| Formula | Space group | Method | Result |
|---|---|---|---|
| TaRuPt2 | P4/mmm | r²SCAN | Vzz at the Pt nucleus 6.53 ×10²¹ V/m²; η of the EFG at Pt 0.35 |
| NiAuBi4 | C2/c | r2SCAN+rVV10 | Vzz at the Au nucleus 11.3 ×10²¹ V/m²; η of the EFG at Au 0.39 |
| BaIrGe | P2_13 | r²SCAN | Vzz at the Ir nucleus 25.9 ×10²¹ V/m²; η of the EFG at Ir 0.00 |
| Ca3Ir4Ge4 | I-43m | r²SCAN | Vzz at the Ir nucleus -6.58 ×10²¹ V/m²; η of the EFG at Ir 0.00 |
| Ca2RhAu3Ga4 | P-4m2 | r²SCAN | Vzz at the Rh nucleus -0.91 ×10²¹ V/m²; η of the EFG at Rh 0.00 |
| Hf2Pt9Sn | P4/mmm | r²SCAN | Vzz at the Hf nucleus -0.44 ×10²¹ V/m²; η of the EFG at Hf 0.00; absolute value of eQV_zz/h at the hafnium nucleus 35.7 MHz; highest ν_NQR(Hf) 7.64 MHz |
| Sc6PtSb2 | P-62m | r²SCAN | Vzz at the Pt nucleus 25.5 ×10²¹ V/m²; η of the EFG at Pt 0.00; absolute value of eQV_zz/h at the antimony nucleus 7.00 MHz; highest ν_NQR(Sb) 2.10 MHz |
| LiPt2CdGa2 | P-3m1 | r²SCAN | Vzz at the Pt nucleus 12.3 ×10²¹ V/m²; η of the EFG at Pt 0.00 |
| Ca2Pt3AuSn4 | P-4m2 | r²SCAN | Vzz at the Au nucleus 2.59 ×10²¹ V/m²; η of the EFG at Au 0.00 |
| TaVPt2 | Cmmm | r²SCAN | Vzz at the Ta nucleus -6.52 ×10²¹ V/m²; η of the EFG at Ta 0.78; absolute value of eQV_zz/h at the tantalum nucleus 500 MHz; highest ν_NQR(Ta) 100 MHz |
| Cs2OsO2F4 | I4/mmm | r²SCAN | Vzz at the Cs nucleus -0.21 ×10²¹ V/m²; absolute value of eQV_zz/h at the cesium nucleus 0.017 MHz; Vzz at the Os nucleus -47.0 ×10²¹ V/m²; η of the EFG at Os 0.00 |
| NiPtIn4 | P4/mmm | r²SCAN | Vzz at the Pt nucleus -1.36 ×10²¹ V/m²; η of the EFG at Pt 0.00 |
| LaAu2ZnAl2 | P-3m1 | r²SCAN | Vzz at the Au nucleus 8.21 ×10²¹ V/m²; η of the EFG at Au 0.00 |
| Ca2AuZn3Ge4 | P-4m2 | r²SCAN | Vzz at the Au nucleus -8.12 ×10²¹ V/m²; η of the EFG at Au 0.00 |
| Y2Pt2Cu | Immm | r²SCAN | Vzz at the Pt nucleus 36.4 ×10²¹ V/m²; η of the EFG at Pt 0.50 |
| NpIr3B2 | P6/mmm | r²SCAN | Vzz at the Ir nucleus 9.33 ×10²¹ V/m²; η of the EFG at Ir 0.53; absolute value of eQV_zz/h at the iridium nucleus 184 MHz; highest ν_NQR(Ir) 96.2 MHz; Vzz at the B nucleus -0.12 ×10²¹ V/m²; η of the EFG at B 0.15 |
| Co3IrTe8 | C2/m | r2SCAN+rVV10 | Vzz at the Ir nucleus 2.76 ×10²¹ V/m²; η of the EFG at Ir 0.11; absolute value of eQV_zz/h at the iridium nucleus 54.5 MHz; highest ν_NQR(Ir) 27.3 MHz |
| Ba8Pd2As | P-1 | r2SCAN+rVV10 | Vzz at the As nucleus -0.39 ×10²¹ V/m²; η of the EFG at As 0.98; absolute value of eQV_zz/h at the arsenic nucleus 2.91 MHz; highest ν_NQR(As) 1.67 MHz |
| SrIr2O6 | P-31m | r²SCAN | Vzz at the Ir nucleus 5.95 ×10²¹ V/m²; η of the EFG at Ir 0.68 |
| Sr8IrAu2 | C2/m | r2SCAN+rVV10 | Vzz at the Ir nucleus 3.98 ×10²¹ V/m²; η of the EFG at Ir 0.84; absolute value of eQV_zz/h at the iridium nucleus 78.5 MHz; highest ν_NQR(Ir) 43.6 MHz; Vzz at the Au nucleus -4.29 ×10²¹ V/m²; η of the EFG at Au 0.26 |
| Zr6IrN4 | Cmcm | r²SCAN | Vzz at the Ir nucleus 35.2 ×10²¹ V/m²; η of the EFG at Ir 0.51; absolute value of eQV_zz/h at the iridium nucleus 695 MHz; highest ν_NQR(Ir) 363 MHz |
| Ti2Fe2RuIrAl2 | P-4m2 | r²SCAN | Vzz at the Ti nucleus -1.51 ×10²¹ V/m²; η of the EFG at Ti 0.67; absolute value of eQV_zz/h at the titanium nucleus 9.00 MHz; highest ν_NQR(Ti) 1.84 MHz; η of the EFG at Ru 0.56 |
| La5Os2O12 | C2/m | r²SCAN | Vzz at the Os nucleus -39.0 ×10²¹ V/m²; η of the EFG at Os 0.88; absolute value of eQV_zz/h at the osmium nucleus 812 MHz; highest ν_NQR(Os) 455 MHz |
| AgAu2SiTe4 | I-42m | r2SCAN+rVV10 | Vzz at the Au nucleus -1.98 ×10²¹ V/m²; η of the EFG at Au 0.00; absolute value of eQV_zz/h at the gold nucleus 26.2 MHz; highest ν_NQR(Au) 13.1 MHz |
| Sr5Zn | C2/m | r²SCAN | Vzz at the Zn nucleus 1.48 ×10²¹ V/m²; η of the EFG at Zn 0.89; absolute value of eQV_zz/h at the zinc nucleus 4.38 MHz; highest ν_NQR(Zn) 1.18 MHz |
| Ba2IrCuGa6 | R-3m | r²SCAN | Vzz at the Ir nucleus 8.62 ×10²¹ V/m²; η of the EFG at Ir 0.01 |
| BaPdAuZn | R3m | r²SCAN | Vzz at the Au nucleus 24.0 ×10²¹ V/m²; η of the EFG at Au 0.00; absolute value of eQV_zz/h at the gold nucleus 317 MHz; highest ν_NQR(Au) 159 MHz |
| SrAuZn2Al | Imm2 | r²SCAN | Vzz at the Au nucleus 8.67 ×10²¹ V/m²; η of the EFG at Au 0.23 |
| PbHg3F8 | Pm-3m | r²SCAN | Vzz at the Hg nucleus -1.57 ×10²¹ V/m²; η of the EFG at Hg 0.00; absolute value of eQV_zz/h at the mercury nucleus 14.6 MHz; highest ν_NQR(Hg) 7.32 MHz |
| Cu2HgI2Cl2 | P2 | r2SCAN+rVV10 | Vzz at the Hg nucleus -27.8 ×10²¹ V/m²; η of the EFG at Hg 0.19; absolute value of eQV_zz/h at the mercury nucleus 260 MHz; highest ν_NQR(Hg) 131 MHz |
| Cs2HgZn2H6 | P-1 | r²SCAN | Vzz at the Hg nucleus 5.27 ×10²¹ V/m²; η of the EFG at Hg 0.71 |
| LaPt2Al | P6_3/mmc | r²SCAN | Vzz at the Pt nucleus 18.8 ×10²¹ V/m²; η of the EFG at Pt 0.00 |